DFT results

The (001) surface of SrGeSe3 in C2/m (4.7 Å film) was studied in DFT-HSE06 (remark: doubtful: it includes the strain energy of another functional's geometry), where its surface energy per unit area equals 0.10 J m⁻².
A neutral In vacancy (9-fold site) in IrIn5 in I4/mcm (24-atom cell) was studied in TM, where its electronic density of states near the Fermi level (within about 0.4 eV) equals 0.386 states/eV per atom.
VGeO4 in I41md, #109 was studied in LAK (remark: doubtful: it includes the strain energy of another functional's geometry), where its formation energy equals -2.30 eV per atom.
An As_O center in AcOH in F-43m, #216 (site fraction 1/8) was studied in DFT-PBEsol, where its net spin magnetisation per cell equals 0.925 μB and its maximum atom-resolved spin moment equals 0.262 μB.
Within DFT-r2SCAN, Rb2Na2Cd2TeSe3 in Pm, #6 is found to have a bulk modulus K of 17 GPa.
The (010) surface plane of CrGa2Sb2 in Ibam, #72 (slab thickness = 11.7 Å) was studied in DFT-PBEsol, where its average nearest-neighbor distance equals 2.640 Å, its height difference between the highest and lowest nuclei in the film equals 9.602 Å and its minimum interatomic distance equals 2.585 Å.
In5ScN6 in Pmm2, #25 was studied in DFT-PBEsol (remark: doubtful: the gap is so narrow that the bands may be inverted), where its hole effective mass mh* harmonically averaged over directions equals 0.160 mₑ.
A sheet of Hf3TiS6Se2 in Cm (1 layer) was studied in HSE06+D3, where its computed bandgap equals 1.28 eV.